Simulation summary

Cr2FeO8Sr (#147), F_{O} (1-fold site), 1 out of 24 by HSE06 => density of states within about 0.4 eV of the Fermi level 0.097 states/eV per atom, spin polarisation near the Fermi level -100 %, net spin moment of the cell 15 μB, largest spin moment on one atom 4.079 μB
AlCTa3 (#63) by PBEsol => bulk modulus 218 GPa
Al4CdP4Se (#160), Al_{P}^× (site 1 of 4), 40-atom cell, μi = μi(pure element) by r2SCAN (remark: doubtful) => formation energy 3.9 eV
Ca2Bi2TeSe3Br2 (Cm) by r2SCAN => density 5.234 g/cm³, mean distance to the nearest neighbour 2.824 Å, lattice constant a 14.06 Å, lattice constant b 4.215 Å, lattice constant c 10.97 Å, β of the conventional cell 93.48 °
D03 Fe3Ge, Cr_{Fe} (next to 8 Fe), 1 out of 24 by r2SCAN (remark: doubtful: two programs disagree under PBEsol) => spin polarisation near the Fermi level -47.01 %, net spin moment of the cell 55.1 μB
GaSbSe2Te, I_{Se} (2-fold site) in a sheet, 1 out of 8 by PBEsol => lattice constant a 3.978 Å, lattice constant b 6.968 Å, height between the outermost atoms 6.878 Å, mean distance from the doped site to its 2 nearest neighbours 2.989 Å, change in area per atom 1.940 %
ScMn2Al4 (I4/mmm) by MACE-MPA-0 (machine-learned potential) => volume 15 Å³ per atom
Cd3Sn2PbAs3Sb3 (Cm) by LDA => volume 31 Å³ per atom